When sulfur-site selenium in 1T-HfS2 (with the pure elements as reservoirs) is calculated with HSE06 hybrid DFT (remark: not checked against measurements), the formation energy with the Fermi level at midgap is 0.39 eV, the defect charge state q (E_F at midgap) is 0.00 e and the formation energy in the 0 charge state with the Fermi level at the valence band maximum is 0.39 eV.

When the niobium–silicon complex (Nb_Zr–Si_Zr) in monoclinic ZrO2 (charge +1) is calculated with r2SCAN meta-GGA, the net atomic charge from Bader analysis for one Zr atom 2.9 Å from the center of the defect is 2.68 e, the net atomic charge from Bader analysis for one O atom 3.1 Å from the center of the defect is -1.25 e, the net atomic charge from Bader analysis for one O atom 3.3 Å from the center of the defect is -1.30 e, the net atomic charge from Bader analysis for one O atom 3.6 Å from the center of the defect is -1.48 e, the net atomic charge from Bader analysis for one O atom 3.7 Å from the center of the defect is -1.27 e and the net atomic charge from Bader analysis for one O atom 3.8 Å from the center of the defect is -1.25 e.

When the reaction H(g) → H(surface) on Nb(110) + 26.1 H/nm² (adsorbed on the bare surface) (0.92 nm² cell) is calculated with rev-vdW-DF2//r2SCAN+rVV10 (remark: r2SCAN+rVV10 missed its lab check), the coverage-averaged reaction energy, 0 → this coverage is -3.10 eV.

We ran HSE06 on r2SCAN+rVV10 geometries on polar Pca2₁ Hf0.5Zr0.5O2 containing Sr on 6.25% of cation sites together with compensating O-site vacancies on 3.12% of O sites ((001) film at +2% biaxial strain, one quasi-random Hf15Zr15Sr2O62 cell, uniform polarization reversal through the tetragonal structure) (remark: not checked against measurements; the tetragonal structure is distorted; the reversed state isn't stable) and found that its activation energy to reach the tetragonal phase is 18.9 meV per formula unit.

When a Zn atom (bonded to 5 O; to 4 O without the defect; 2.58 Å from the defect) at interstitial H (charge -1; as a hydroxyl; nearest metals In at 2.4 Å, In at 2.5 Å, Zn at 2.6 Å, Zn at 2.8 Å and In at 3.0 Å) in a-In-Zn-O (cation ratio In:Zn = 1:3) is calculated with r2SCAN meta-GGA (remark: such values missed their lab check; a learned potential made the glass; it may ionize in a larger cell; metals trap two of the electrons, and in HSE06 such forms are almost never as stable as charge +1), the ⁶⁷Zn NQCC (C_Q) is -22.2 MHz and the asymmetry parameter of the nuclear quadrupole interaction is 0.41.

We ran PBEsol + non-self-consistent spin-orbit coupling on a free-standing (111) nanofilm (thickness 1.13 nm) of Pt (space group #225) (5 atomic layers, with 7.5 Cl atoms/nm² adsorbed in an ordered layer on the top face) and found that its electronic density of states D(E_F) per atom of the conducting material is 1.83 states/(eV atom).

We ran r2SCAN ΔSCF on a Ga atom (neighbours O at 1.88, 1.94, 1.99, 2.14 and 2.19 Å; H at 1.73 Å; nearest metal In at 2.89 Å; 1.73 Å from the defect) at interstitial H (charge -1; as H on metal; nearest metals Ga at 1.7 Å, Ga at 1.9 Å, Ga at 2.8 Å, Ga at 2.9 Å and In at 3.3 Å) in amorphous 3:2:1 indium-gallium-zinc oxide (remark: not checked against measurements; a learned potential made the glass; usually not the lowest form at this charge; without the cell's charged background, about 0.2 eV higher per unit of positive charge) and found that its gallium 2p core-level binding energy minus its mean value in the film without defects is -0.33 eV.

We ran r2SCAN+rVV10 on adsorption of XeF2 on fluorinated anatase TiO2(101) bearing 5.2 terminal and 5.2 bridging F per nm² (coverage 0.86 per nm², intact) and found that its net Bader charge of the adsorbate is 0.01 e and its VL shift upon adsorption is -0.09 eV.